Computed values

| compound | space group | system | method | remark | result |
|---|---|---|---|---|---|
| hexagonal gallium mononitride | - | gallium-site tungsten (WGa), charge +2, spin 1/2, about Cs symmetry, nucleus: N with 1 W at 1.93 Å and 3 Ga at 2.01 to 2.03 Å, 1.93 Å from the atom with the most spin | HSE06 | - | nitrogen-14 hyperfine interaction tensor eigenvalue closest to zero 1.82 MHz; intermediate-magnitude principal value of the ¹⁴N hyperfine tensor -4.95 MHz; largest-magnitude principal value of the ¹⁴N hyperfine tensor -5.34 MHz; part of the ¹⁴N hyperfine constant a_iso due to core-electron spin polarization -0.81 MHz |
| magnesium monoxide | Fm-3m, cubic | magnesium-site hafnium (HfMg), charge 0, spin 1, about C2h symmetry, nucleus: Mg with 6 O at 2.07 to 2.11 Å, 3.05 Å from the atom with the most spin, mean of 2 alike | HSE06 | the isotropic part lacks core polarization | A_iso(²⁵Mg) -2.52 MHz; anisotropic ²⁵Mg hyperfine coupling constant b (A∥ = a + 2b) -0.10 MHz |
| β-trisilicon tetranitride | - | silicon-site silver (AgSi), charge -2, spin 1/2, about Cs symmetry, nucleus: Si with 4 N at 1.66 to 1.75 Å, 3.13 Å from the atom with the most spin | PBEsol on HSE06 geometries | the isotropic part lacks core polarization | isotropic hyperfine constant a(²⁹Si) 9.55 MHz; ²⁹Si anisotropic hyperfine parameter b (with A∥ = a + 2b) -1.35 MHz |
| monoclinic HfO2(001) on amorphous SiO2 | - | O atom (bonded to 2 Hf at 1.92 to 1.95 Å with an angle of 131°; 5.0 Å from the defect's centre; 0.2 Å into the monoclinic HfO2 from the interface) at interstitial H (charge -1; 1.5 Å into the amorphous SiO2 from the interface) in a stack | r2SCAN ΔSCF on HSE06 geometries | atoms' shifts narrowly missed their lab check; one small model of the interface; atoms move off their sites | O 1s binding energy shift with respect to the average peak position within the monoclinic HfO2 without the defect -1.41 eV |
| non-polar orthorhombic HfO2 (space group Pbcn) co-doped with 6.25 cat.% Ca and 6.25 cat.% W | - | zero pressure, one Hf28Ca2W2O64 SQS | HSE06 on r2SCAN+rVV10 geometries | not checked against measurements | theoretical energy gap (counting any defect levels) 4.34 eV |
| 180° domain wall on (100) in ferroelectric orthorhombic Pca2_1 HfO2 with W substituted for Hf at the wall | - | reversed-tetragonal wall with registered polar layers, Q = +2, defect located at (0, 0, 0) in the non-polar parent's cell, one defect per 51 Å² of domain wall, DW motion with oxygen crossing the cation layer | HSE06 on r2SCAN+rVV10 geometries | not checked against measurements | domain-wall propagation barrier in the absence of the defect, at equal wall area 0.097 eV |
| K_W substitutional defect in amorphous WSi2 | - | average over sites | RPBE on r2SCAN geometries | not checked against measurements; a learned potential made the glass; some hops differ from the host atom's; only 2 sites gave a value; sites were chosen for an easy hop of the host's atom | defect-pair binding energy with a neighbouring V_W (positive: attractive, negative: repulsive) 2.29 eV |
| O interstitial near where Al2O3 meets the (0001) face of GaN | - | 2.2 Å into the GaN from interface 1, the Ga face, (0001), of GaN against Al2O3, bonded to 4 Ga at charge +2, bonded to 3 Ga at charge -2 | HSE06 | one site in one model; not converged with the cell's size; this method missed its lab check | 0/-2 CTL relative to the GaN VBM 2.66 eV; E_c − E(0/-2), GaN 0.55 eV; defect level (0/-2) above E_V of a-Al2O3 3.06 eV; E_CBM(a-Al2O3) − ε(0/-2) 2.37 eV |
| diamond-cubic Ge | Fd-3m | In on Ge's site next to S on Ge's site, at the measured lattice, charge 0, spin 1/2, about C3v symmetry, nucleus: Ge with 4 Ge at 2.45 Å, 7.93 Å from the atom with the most spin, mean of 6 alike | HSE06 | the cell is far too small for this state; sensitive to the k-mesh; the isotropic part lacks core polarization | isotropic hyperfine coupling A_iso of the ⁷³Ge nucleus -12.1 MHz; anisotropic ⁷³Ge hyperfine coupling constant b (A∥ = a + 2b) -0.24 MHz |
| gas-phase formation of Sn(CH3)Cl3 and Ga(CH3)2Cl from SnCl4 and Ga(CH3)3 via ligand exchange | - | - | transition-state theory with Eckart tunneling on PW6B95-D3(BJ)//ωB97X-D3(BJ) | not checked against measurements | log₁₀ of the rate coefficient in cm³ molecule⁻¹ s⁻¹ at 100 °C in the high-pressure limit -17.4; log₁₀ of the rate coefficient in cm³ molecule⁻¹ s⁻¹ at 200 °C in the high-pressure limit -16.9; log₁₀ of the rate coefficient in cm³ molecule⁻¹ s⁻¹ at 300 °C in the high-pressure limit -16.5; log₁₀ of the rate coefficient in cm³ molecule⁻¹ s⁻¹ at 400 °C in the high-pressure limit -16.2 |
| amorphous indium-gallium oxide (1:2 In:Ga) | - | O vacancy holding one H (charge 0; as H on metal; the missing O was bonded to 1 In and 3 Ga; nearest metals Ga at 1.4 Å, Ga at 2.2 Å, In at 2.3 Å, Ga at 2.7 Å and Ga at 3.3 Å) | HSE06 | not checked against measurements; a learned potential made the glass; it may ionize in a larger cell | energy relative to the average of the two neighboring charge states (positive if this form is never stable) 0.32 eV |
| diamond(100)-(2×1), with one H on each dimer atom | - | etch step (*C)2(*CH)CH + CF3(g) → (*C)2(*CH)C• + CHF3(g) (CF3• taking H), 1.01 nm² cell | r2SCAN+rVV10 | - | C-H distance at the transition state (a bond that the reaction forms) 1.42 Å; carbon–hydrogen separation in the transition state for the bond that breaks 1.30 Å; lower bound on the wavenumber of the unstable (imaginary) mode at the TS 1319 cm-1 |
| gas-phase ion-pair formation e⁻ + Si(OMe)3(Me-amd) → Si(OMe)3⁺ + Me-amd⁻ + e⁻ | - | Me-amd: N,N'-dimethylacetamidinato | B2GP-PLYP-D3(BJ)//ωB97X-D3(BJ) | not checked against measurements | thermodynamic energy threshold E_thr at 0 K 8.70 eV |
| 4H-SiC | P63mc | C on Si's site next to Mg on Si's site, on the hexagonal site of Si and the quasi-cubic site of Si, net spin 3 μB at charge +1 and 2 μB at charge 0 | HISS | the spin is unsure; this method missed its lab check | (+1/0) thermodynamic transition level above the valence band edge 0.51 eV; (+1/0) thermodynamic transition level below the conduction band edge 3.17 eV |
| bare θ-TaN(0001), ending in Ta | - | O atom (in C6MoO6; bonded to C; one of 2 alike) of reacted Mo(CO)6 (split into C5MoO5 (on Ta) and CO (on Ta)), surface concentration Γ = 1.12 nm⁻² | r2SCAN on r2SCAN+rVV10 geometries | the surface is metastable, as it has a lower form; other products may be lower; a charge-transfer final state, so the main line may lie higher | Bader atomic charge q(O) in the core-hole final state, hole charge counted -0.72 e; Bader electrons gained by the adsorbate upon core-hole creation (overestimates the charge transfer) 0.91 |
| Ag/WC(0001) (W-terminated, clean), single adatom | - | - | r2SCAN+rVV10 | this method missed its lab check on metal adatoms | E_ad, free-atom reference (negative for exothermic adsorption) -3.107 eV |
| amorphous phase of InGaZnO4 (3 K/ps quench) | - | O atom (bonded to 1 In, 1 Ga and 1 Zn; 3.37 Å from the defect) at an O vacancy (charge +2; the missing O was bonded to 2 In and 1 Ga; nearest metals In at 2.0 Å, Ga at 2.1 Å, Ga at 2.5 Å, In at 2.7 Å and Ga at 3.3 Å) | HSE06 on r2SCAN geometries | such values missed their lab check; a learned potential made the glass | oxygen-17 quadrupolar coupling C_Q 4.55 MHz |
| pristine (010) surface of β-Ga2O3 | - | ordered monolayer of the amine C6H7N (R-NH2 → RNH2*, R = phenyl), molecular coverage 2.91 nm⁻², 2 per periodic cell | rev-vdW-DF2 | - | average number of bonds formed with the substrate 1 per molecule; mean N_ads–Ga_surf bond length 2.06 Å |
| hydroxylated α-Al2O3(0001) (15.3 bridging OH nm⁻²) | - | reaction O-H* + Al(OMe)3 → O-Al(OMe)2* + MeOH (first ligand exchange), slab area 1.37 nm² per cell | r2SCAN+rVV10 | - | newly formed Al–O bond distance in the final state 1.74 Å |
| amorphous In-Ga-Zn oxide (In:Ga:Zn = 2:1:2) | - | O atom (bonded to 1 In, 1 Ga and 1 Zn; 3.67 Å from the defect) at interstitial H (charge +1; as a hydroxyl; nearest metals In at 2.6 Å, Zn at 2.7 Å, In at 2.7 Å, Ga at 2.7 Å and In at 3.0 Å) | LAK on r2SCAN geometries | such values missed their lab check; a learned potential made the glass | oxygen-17 quadrupolar coupling C_Q 5.04 MHz |
| hydroxylated bixbyite In2O3(111), with 3.4 bridging OH per nm² | - | surface O atom (bonded to 3 In, and to Ga of the adsorbate; 0.4 Å below the adsorbate-free surface's top heavy atom) beside the adsorbed product of the step O-GaMe2* + H2O → O-GaMe(OH)* + CH4 (earlier: GaMe3 binds at O-H and loses Me as CH4), coverage 0.56 per nm² | r2SCAN on r2SCAN+rVV10 geometries | the product may have lower forms | O Bader charge (ground state) -1.30 e; Bader atomic charge q(O) in the core-hole final state, hole charge counted -0.81 e |
| Q³ α-cristobalite SiO2(101) surface (4.9 SiOH nm⁻²) | - | band of the bend of CH bonded to two C and Hf (mixed with the C-C stretch of CH bonded to two C and Hf; the 2nd highest in wavenumber of 5 such; 4 modes per cell) at the reacting site after the step O-H* + Hf(MeCp)2Me(OMe) → O-Hf(MeCp)2(OMe)* + CH4, supercell cross-section 1.6 nm² | r2SCAN+rVV10 | not checked against measurements; the product may have lower forms | IR intensity per cell with the field normal to the surface 56 km/mol |
| the aqueous oxidation of the Si-Si bond of SiH(SiH3)F-SiH3 (a cluster model of silicon) by H2O2 with HCl | - | 3 further explicit waters, etchant at 1 mol/L, its parts already together, multistep oxidation | ωB97M-V/C-PCM//B3LYP-D4 | this method missed its lab check | Gibbs free energy of association of the separated reactants into the reactant complex at 25 °C 16.4 kJ mol⁻¹; ΔG(separated reactants → intermediate adduct) at 25 °C 75.2 kJ mol⁻¹; Gibbs energy of the second transition state relative to the separated reactants (2 Si-O bonds form, Si-Si breaks, O-O breaks and H transfer, 25 °C) 108.7 kJ/mol; Gibbs free energy of the product complex relative to the separated reactants at 25 °C -516.5 kJ mol⁻¹ |
| monoclinic zirconium(IV) oxide | P2_1/c, monoclinic | germanium–silicon defect pair (GeZr–SiZr), charge +1, C1 symmetry, local vibrational mode: the highest of 3, mainly a stretch of O-Si | PBEsol at r2SCAN's lattice | its lab check passed, but had no case like this | harmonic wavenumber 904 cm-1 |